1. SiH3(NiPr2) adsorbed on fluorinated bixbyite In2O3(111), with 3.4 bridging F per nm², coverage 0.56 per nm², reacted: its Si on 2 O, rearranged, and in the adsorbate 1 Si-H bond opened and 1 N-H bond formed, and in the surface 1 In-F and 1 In-O bonds opened: RPBE-D3//r²SCAN+rVV10 (remark: not checked against measurements; electrons probably enter the slab's conduction band, so it's sensitive to the cell and method; other products may be lower) reactive adsorption energy relative to the gas-phase molecule (negative = exothermic) -2.33 eV
2. O3 on the 2×1 Ge(100) surface, each dimer half SH- and half H-terminated, with the SH ends all on one side of the row, coverage 0.78 per nm², reacted: split into O2 (on Ge) and O (on Ge), 1 O-O bond opened: ωB97M-V//r²SCAN+rVV10 (remark: not checked against measurements; other products may be lower) reactive adsorption energy relative to the gas-phase molecule (negative = exothermic) -6.31 eV
3. CF2/GaN(10-10)-(NH2,H) with one NH2 on every top Ga and one H on every top N, coverage 1.01 per nm², reacted: CH2NF2 (with NH2 from the surface, on Ga): RPBE-D3//r²SCAN+rVV10 (remark: not checked against measurements; other products may be lower) reactive adsorption energy relative to the gas-phase molecule (negative = exothermic) -2.01 eV
4. hexafluorobutadiene adsorbed on Si0.5Ge0.5(100), with OH on each dimer's Si and H on its Ge, on alternate sides of the row, coverage 0.82 per nm², reacted: 1 of its C on 1 Ge, 1 of its C on 1 Si, inserted into a surface bond, and in the surface 1 Ge-Si bond opened: ωB97M-V//r²SCAN+rVV10 (remark: not checked against measurements; one random arrangement of the alloy; other products may be lower) reactive adsorption energy relative to the gas-phase molecule (negative = exothermic) -1.55 eV
5. F2 on the clean Ti-terminated TiN(111) surface, coverage 1.08 per nm², reacted: split into 2 × F (on Ti), 1 F-F bond opened: vdW-DF2 (remark: the same calculation in r2SCAN+rVV10 missed its lab check; the program warned about an electronic state) reactive adsorption energy relative to the gas-phase molecule (negative = exothermic) -11.15 eV
6. MoO2Cl2 adsorbed on Si(100)-(2×1), with one Br on each dimer atom, coverage 0.85 per nm², reacted: MoO2Cl2Br (with Br from the surface, on Si): RPBE-D3//r²SCAN+rVV10 (remark: not checked against measurements; other products may be lower) reactive adsorption energy relative to the gas-phase molecule (negative = exothermic) 0.02 eV
7. SiHCl3 on C-type (bixbyite) Y2O3(111) after fluorination to 3.1 bridging F per square nanometre, coverage 0.52 per nm², reacted: split into SiHCl2 (on O and Y) and Cl (on Y), 1 Si-Cl bond opened: HSE06-D3//r²SCAN+rVV10 (remark: not checked against measurements; other products may be lower) reactive adsorption energy relative to the gas-phase molecule (negative = exothermic) -3.42 eV
8. XeF2 adsorbed on hydroxylated wurtzite ZnO(0001), with 5.6 bridging OH per nm², coverage 0.92 per nm², reacted: split into Xe (unbound) and 2 × F (on Zn), 2 Xe-F bonds opened: rev-vdW-DF2//r²SCAN+rVV10 (remark: not checked against measurements; the slab has an unscreened polarization field; other products may be lower) reactive adsorption energy relative to the gas-phase molecule (negative = exothermic) -2.60 eV
9. O3 on unpassivated TiC(100), coverage 0.82 per nm², reacted: split into 3 × O (on C and Ti), 2 O-O bonds opened: r²SCAN+rVV10 (remark: this method missed its lab check; other products may be lower) reactive adsorption energy relative to the gas-phase molecule (negative = exothermic) -9.57 eV
10. Si2Cl6 on unpassivated GaAs(110), coverage 0.74 per nm², reacted: split into Si2Cl5 (on As) and Cl (on Ga), 1 Si-Cl bond opened: HSE06-D3//r²SCAN+rVV10 (remark: the same calculation in r2SCAN+rVV10 missed its lab check; other products may be lower) reactive adsorption energy relative to the gas-phase molecule (negative = exothermic) -1.89 eV
11. MoF6 on unpassivated AlN(10-10), coverage 1.08 per nm², reacted: split into MoF4 (on Al and N) and 2 × F (on Al), 2 Mo-F bonds opened: HSE06-D3//r²SCAN+rVV10 (remark: not checked against measurements; other products may be lower) reactive adsorption energy relative to the gas-phase molecule (negative = exothermic) -7.49 eV
12. F2 adsorbed on bare rutile-phase SnO2(110), coverage 0.78 per nm², reacted: split into 2 × F (on Sn), 1 F-F bond opened: r²SCAN+rVV10 (remark: not checked against measurements; depends on the slab's thickness) reactive adsorption energy relative to the gas-phase molecule (negative = exothermic) -4.44 eV